Calculated properties

When an O atom (bonded to 1 Ga and 2 Zn; 3.46 Å from the defect) at an O vacancy (charge +2; the missing O was bonded to 1 Ga and 2 Zn; nearest metals Zn at 2.3 Å, Zn at 3.0 Å, Ga at 3.4 Å, Zn at 3.5 Å and Ga at 3.6 Å) in amorphous InGaZnO4 is calculated with r2SCAN meta-GGA (remark: not checked against measurements; a learned potential made the glass; includes a lasting rearrangement of the glass; without the cell's charged background, about 0.2 eV higher per unit of positive charge; with the core hole its sign may differ), the initial-state O 1s binding energy relative to the average for oxygen in the defect-free film is -0.32 eV and the initial-state chemical shift of the O 1s XPS binding energy from the same atom's defect-free value is 0.06 eV.